Computed values

r²SCAN predicts that CuAgBi (P63mc) (on the lattice of CuInBi) has a mean NN distance of 2.676 angstrom and an average of the 3 shortest interatomic distances from the Ag site of 2.590 angstrom. r²SCAN gives tetragonal intermetallic Cd$_{4}$Zn$_{2}$Al (I4/mmm, no. 139) (at the lattice parameters of Au$_{4}$Zn$_{2}$Al) a mean NN distance of 2.692 angstrom and an average of the 6 shortest interatomic distances from the Cd site of 2.692 angstrom. r²SCAN gives orthorhombic intermetallic Ta$_{2}$Au (Fmmm, no. 69) (at the lattice parameters of Ta$_{2}$Pd) a mean NN distance of 2.804 angstrom and an average of the 12 shortest interatomic distances from the Au site of 2.881 angstrom. r²SCAN gives rhombohedral intermetallic MoZn$_{2}$ (R-3m, no. 166) (at the lattice parameters of MoPd$_{2}$) a mean NN distance of 2.751 angstrom and an average of the 12 shortest interatomic distances from the Zn site of 2.768 angstrom. r²SCAN gives B19 MoRh (+3% [100]/[001] shear strain) a mean NN distance of 2.672 angstrom, a shortest center-to-vertex distance in the Mo coordination polyhedron of 2.652 angstrom and a first-shell Mo bond distance (max.) of 2.862 angstrom. HSE06 predicts that tetragonal AsB$_{2}$N (P-4m2, no. 115) (+1.6% strain along [001], no Poisson relaxation) has a mean NN distance of 1.781 angstrom, a shortest center-to-vertex distance in the N coordination polyhedron of 1.713 angstrom and a first-shell N bond distance (max.) of 1.713 angstrom. HSE06 predicts that tetragonal copper indium gallium sulfide (Cu$_{2}$InGaS$_{4}$) (I-4, no. 82) (+1.8% [001]/[110] shear strain) has a mean NN distance of 2.328 angstrom, a shortest center-to-vertex distance in the Cu coordination polyhedron of 2.326 angstrom and a first-shell Cu bond distance (max.) of 2.350 angstrom. r2SCAN+D3(BJ) predicts that rhombohedral H$_{2}$HfTe (R-3m, no. 166) (at the lattice parameters of HfSeH$_{2}$) has a mean NN distance of 2.209 angstrom and an average of the 7 shortest interatomic distances from the Te site of 2.867 angstrom. r²SCAN predicts that monoclinic cadmium zinc oxide (Cd$_{3}$ZnO$_{4}$) (Pm, no. 6) (+1.8% [001]/[010] shear strain) has a mean NN distance of 2.078 angstrom, a shortest center-to-vertex distance in the O coordination polyhedron of 1.958 angstrom and a first-shell O bond distance (max.) of 2.230 angstrom. r²SCAN gives tetragonal Al$_{2}$LaSi$_{2}$ (I4/mmm, no. 139) (at the lattice parameters of LaGa$_{2}$Al$_{2}$) a mean NN distance of 2.722 angstrom and an average of the 5 shortest interatomic distances from the Si site of 2.600 angstrom. r²SCAN gives cubic intermetallic SrCu$_{4}$Ag (F-43m, no. 216) (at the lattice parameters of SrPd$_{4}$Ag) a mean NN distance of 2.805 angstrom and an average of the 6 shortest interatomic distances from the Cu site of 2.694 angstrom. HSE06 gives tetragonal Be$_{4}$PbSSe$_{4}$ (I-4m2, no. 119) (at the lattice parameters of CdBe$_{4}$SSe$_{4}$) a mean NN distance of 2.235 angstrom and an average of the 4 shortest interatomic distances from the Pb site of 2.839 angstrom. r²SCAN predicts that tetragonal tantalum titanium antimonide (TaTiSb) (P4/nmm, no. 129) (at the lattice parameters of HfTiSb) has a mean NN distance of 2.825 angstrom and an average of the 5 shortest interatomic distances from the Ta site of 2.889 angstrom. r²SCAN gives hexagonal zirconium titanium tin phosphide (Zr$_{3}$Ti$_{3}$Sn$_{2}$P) (P-62m, no. 189) (at the lattice parameters of Zr$_{3}$Ti$_{3}$Ge$_{2}$P) a mean NN distance of 2.613 angstrom and an average of the 9 shortest interatomic distances from the Sn site of 2.822 angstrom. r²SCAN predicts that Sn2Ge3C (P3m1) (+2.4% biaxial strain in the (10-10) plane, other dimensions held) has a mean NN distance of 2.325 angstrom, a shortest center-to-vertex distance in the Ge coordination polyhedron of 2.017 angstrom and a first-shell Ge bond distance (max.) of 2.585 angstrom. r²SCAN predicts that Cr6PdPtN2 (Fm-3m) (+6.75% shear strain between [001] and [110]) (remark: doubtful) has a mean NN distance of 2.049 angstrom, a shortest center-to-vertex distance in the Pt coordination polyhedron of 2.628 angstrom and a first-shell Pt bond distance (max.) of 2.756 angstrom. r²SCAN gives tetragonal rhodium lithium silicide (Rh$_{2}$LiSi$_{2}$) (P4/mbm, no. 127) (at the lattice parameters of Rh$_{2}$PdSi$_{2}$) a mean NN distance of 2.487 angstrom and an average of the 14 shortest interatomic distances from the Li site of 2.860 angstrom. PBEsol gives rhombohedral Bi$_{2}$PS (R-3m, no. 166) (at the lattice parameters of Bi$_{2}$AsS) a mean NN distance of 2.928 angstrom and an average of the 6 shortest interatomic distances from the P site of 2.904 angstrom. r²SCAN predicts that tetragonal intermetallic SrAg$_{2}$GaSn (I4mm, no. 107) (at the lattice parameters of SrAg$_{2}$GaGe) has a mean NN distance of 2.733 angstrom and an average of the 5 shortest interatomic distances from the Sn site of 2.684 angstrom. r²SCAN gives fluorite-type PtSn$_{2}$ (+2% biaxial (111) strain at constant perpendicular cell length) a mean NN distance of 2.819 angstrom, a shortest center-to-vertex distance in the Pt coordination polyhedron of 2.819 angstrom and a first-shell Pt bond distance (max.) of 2.854 angstrom. r²SCAN gives ScPOTeSe2 (P1, no. 1) (same cell size and shape as AlPOTeSe2) a mean NN distance of 1.983 angstrom and an avg. 1NN shell distance (Sc site) of 1.953 angstrom. r²SCAN predicts that Ti2TaNi (P4/mmm) (on the lattice of Ti2MoNi) has a mean NN distance of 2.638 angstrom and an average of the 14 shortest interatomic distances from the Ta site of 2.876 angstrom. r2SCAN+D3(BJ) gives Pt2S2SeTe (Pm) (+0.75% shear strain between [010] and [100]) a mean NN distance of 2.480 angstrom, a shortest center-to-vertex distance in the S coordination polyhedron of 2.437 angstrom and a first-shell S bond distance (max.) of 2.480 angstrom. r²SCAN gives tetragonal CaIr$_{2}$PbSi (I4mm, no. 107) (at the lattice parameters of CaIr$_{2}$SiGe) a mean NN distance of 2.479 angstrom and an average of the 5 shortest interatomic distances from the Pb site of 2.601 angstrom.